r²SCAN+SOC run on AlAuLiCa [Cmc21, No. 36], at the lattice parameters of CaMgAuAl finished: density of states within about 0.2 eV of the Fermi level = 0.420 states/eV per atom
r²SCAN run on Ga5AlN4P2 [P3m1] finished: lowest optical phonon at the zone centre (negative if imaginary) = 56.69 cm⁻¹
ωB97X run on CuLa2LiO2Se2 [P-4m2, No. 115] finished: calculated band gap = 7.93 eV
PBEsol run on Li2TlCl3 [Immm] finished: transverse speed of sound in a polycrystal = 1.792 km/s, elastic Debye temperature = 213.5 K
MACE-MPA-0 (machine-learned potential) run on Ag5Ti [P4/mmm, No. 123] finished: bulk modulus = 87 GPa
r²SCAN run on TaAlO4 [I41md, No. 109] (remark: without LO-TO splitting) finished: top optical phonon = 891 cm-1
r²SCAN+D3(BJ)-ATM run on Zr3P2O3 [Cmcm, No. 63] finished: mean electron mass = 0.62 m_e
r²SCAN run on Bi3GaHf2 [P-4m2, No. 115], biaxially strained by -3% in the (001) plane finished: volume = 23.1 Å³/atom
r²SCAN run on Cu2SrO3 [Pmmn, No. 59], -1.5% [001] uniaxial strain finished: volume = 13.0 Å³/atom
PBEsol run on AgS2 [Pa-3] finished: density of states within about 0.4 eV of the Fermi level = 0.455 states/eV per atom, shear modulus (Hill average) = 20.92 GPa, Young's modulus (Hill average) = 57.31 GPa, elastic constant C11 = 99.14 GPa, elastic constant C12 = 60.55 GPa, elastic constant C44 = 22.08 GPa
PBEsol run on CoTi3 [P63/mmc, No. 194] finished: lowest optical phonon at the zone centre (negative if imaginary) = -158.4 cm⁻¹
HSE06 run on Pt3CoCa2 [C2/m, No. 12] finished: density of states within about 0.4 eV of the Fermi level = 0.382 states/eV per atom, largest spin moment on one atom = 2.074 μB
r²SCAN+SOC run on Si4GeSn3 [Pmm2] finished: energy of formation = 0.14 eV/atom
PBEsol+DMFT run on GaTi2N [R-3m, No. 166] finished: largest lasting moment of a d shell in the paramagnet = 0.056 μB, largest instantaneous moment of a d shell = 1.548 μB, mass enhancement of the quasiparticles = 1.189
r²SCAN+rVV10 run on CdAg2SiTe4 [I-42m, No. 121] finished: calculated band gap = 0.65 eV
r²SCAN run on Bi4SnAl2Zn [I-42m, No. 121] finished: density of states within about 0.2 eV of the Fermi level = 0.029 states/eV per atom